Calculated properties

- bare θ-TaN(0001), ending in Ta, surface Ta atom (bonded to 3 N, and to O of the adsorbate; level with the adsorbate-free surface's top heavy atom) beside reacted EtOH (split into C2H5O (on Ta) and H (on Ta)), coverage 1.12 per nm²: r2SCAN ΔSCF on r2SCAN+rVV10 geometries (remark: its lab check passed, but had no case like this; the surface is metastable, as it has a lower form; other products may be lower) Ta 4f7/2 core-level shift with respect to the substrate line -0.62 eV, Ta 4f7/2 CLS in the initial-state approximation, relative to the substrate peak -0.19 eV, final-state term of ΔE$_{B}$(Ta 4f7/2) relative to the substrate peak -0.43 eV